DFT results

[r²SCAN+rVV10] bare Si(100), with buckled dimers (p(2×2)), O atom (bonded to H and C) of intact adsorbed HCOOH, coverage 0.85 per nm² (remark: at best metastable, as a reacted form is lower): bonded O–H distance = 0.97 Å, bonded O–C distance = 1.38 Å, vertical distance above the highest heavy atom of the adsorbate-free surface = 2.3 Å
[r²SCAN+rVV10] α-cristobalite SiO2(101) with 4.9 Q³ silanols/nm², surface O atom (bonded to H and Si, and to Hf of the adsorbate; level with the adsorbate-free surface's top heavy atom) beside the adsorbed product of the step O-Hf(NEt2)3* → O-Hf(NEt2)(NEtCHMe)* + HNEt2 (earlier: Hf(NEt2)4 binds at O-H and loses NEt2 as HNEt2), θ = 0.61 nm⁻² (remark: the product may have lower forms): bonded O–H distance = 0.97 Å, bonded O–Si distance = 1.67 Å, d(O–Hf_ads) = 2.27 Å
[r²SCAN+rVV10] beta-Si3N4 (0001) (clean surface), O atom (in OH; bonded to H, and to Si of the surface; donating an H bond to N) of reacted acetic acid (split into C2H3O (on N and Si) and OH (on Si)), θ = 0.67 nm⁻² (remark: the surface is metastable, as it has a lower form; other products may be lower): bonded O–H distance = 0.99 Å, O(adsorbate)-Si(surface) bond distance = 1.60 Å, hydrogen-bond distance from the donated H to the N acceptor = 1.78 Å, vertical distance above the highest heavy atom of the adsorbate-free surface = 1.1 Å
[r²SCAN+rVV10] pristine (0001) facet of α-phase Al2O3, surface O atom (bonded to H and 3 Al; donating an H bond to O; 0.1 Å below the adsorbate-free surface's top heavy atom) beside reacted EtCOOH (split into C3H5O2 (on Al) and H (on O)), θ = 0.73 nm⁻² (remark: other products may be lower): bonded O–H distance = 1.03 Å, minimum O–Al bond length = 1.83 Å, maximum O–Al bond length = 2.01 Å, hydrogen-bond distance from the donated H to the O acceptor = 1.52 Å
[r²SCAN+rVV10] hydroxylated wurtzite ZnO(0001) (5.6 bridging OH/nm²), surface O atom (bonded to H and Zn, and to W of the adsorbate; 0.8 Å above the adsorbate-free surface's top heavy atom) beside the adsorbed product of the step O-H* + WF6 → O-WF5* + HF, θ = 0.92 nm⁻² (remark: the slab has an unscreened polarization field; the product may have lower forms): bonded O–H distance = 0.96 Å, bonded O–Zn distance = 1.96 Å, d(O–W_ads) = 2.12 Å
[r²SCAN+rVV10] Ir(111)-(2×2) with 0.25 ML of O in fcc sites, surface O atom (bonded to H, and to B of the adsorbate; 1.6 Å above the adsorbate-free surface's top heavy atom) beside reacted BH3 (split into B (on Ir and O), 2 × H (on Ir) and OH (with O from the slab, with no bond to the surface)), θ = 0.98 nm⁻² (remark: other products may be lower): bonded O–H distance = 0.96 Å, d(O–B_ads) = 1.35 Å
[r²SCAN+rVV10] adsorbate-free Al (111) facet, O atom (bonded to H, and to 3 Al of the surface) of intact adsorbed OH, θ = 0.91 nm⁻²: bonded O–H distance = 0.97 Å, distance from O to the nearest surface Al atom = 2.03 Å, distance from O to the farthest surface Al atom bonded to it = 2.05 Å, vertical distance above the highest heavy atom of the adsorbate-free surface = 1.1 Å
[r²SCAN+rVV10] clean (-111)-oriented monoclinic HfO2 surface, O atom (in OH; bonded to H, and to Hf of the surface; accepting an H bond from O) of reacted H2O (split into OH (on Hf) and H (on O)), θ = 0.76 nm⁻² (remark: other products may be lower): bonded O–H distance = 0.96 Å, O(adsorbate)-Hf(surface) bond distance = 2.03 Å, acceptor···H separation in the H bond accepted from O–H = 1.80 Å, vertical distance above the highest heavy atom of the adsorbate-free surface = 0.7 Å
[r²SCAN+rVV10] C-type (bixbyite) In2O3(111) without adsorbates, surface O atom (bonded to H and 3 In; 0.1 Å above the adsorbate-free surface's top heavy atom) beside reacted EtSH (split into C2H5S (on In) and H (on O)), θ = 0.56 nm⁻² (remark: other products may be lower): bonded O–H distance = 0.96 Å, minimum O–In bond length = 2.28 Å, maximum O–In bond length = 2.33 Å
[r²SCAN+rVV10] amorphous InGaZnO4 bearing 6.9 OH groups per square nanometer, O atom (in Cl4HOSi2; bonded to H and Si; donating an H bond to O) of the adsorbed product of the step O-Si(SiCl3)Cl2* + H2O → O-Si(SiCl3)Cl(OH)* + HCl (earlier: Si2Cl6 binds at O-H and loses Cl as HCl; SiCl3 = trichlorosilyl), θ = 0.86 nm⁻² (remark: one small patch, and a learned potential made the glass; the surface is metastable, as it has a lower form; the product may have lower forms): bonded O–H distance = 1.00 Å, bonded O–Si distance = 1.60 Å, hydrogen-bond distance from the donated H to the O acceptor = 1.67 Å, vertical distance above the highest heavy atom of the adsorbate-free surface = 1.4 Å
[r²SCAN+rVV10] bare monoclinic ZrO2(-111), O atom (bonded to H and C, and to Zr of the surface; donating an H bond to O) of intact adsorbed acetylacetone (enol), coverage 0.75 per nm² (remark: at best metastable, as a reacted form is lower): bonded O–H distance = 0.98 Å, bonded O–C distance = 1.47 Å, O(adsorbate)-Zr(surface) bond distance = 2.42 Å, hydrogen-bond distance from the donated H to the O acceptor = 2.09 Å, vertical distance above the highest heavy atom of the adsorbate-free surface = 1.4 Å
[r²SCAN+rVV10] Ge(100)(2×1) with 0.5 ML OH and 0.5 ML H paired on each dimer, with OH confined to one side of the row, surface O atom (bonded to H and Ge; level with the surface's top heavy atom; one of 4 alike): bonded O–H distance = 0.96 Å, bonded O–Ge distance = 1.80 Å